Computed values

When Ag1 Al1(001) surface in Pmmn (t_film = 9.4 Å) is calculated with GGA-PBEsol (remark: doubtful), the mean density of states in a window of roughly ±0.2 eV centred on EF is 0.427 states/eV per atom.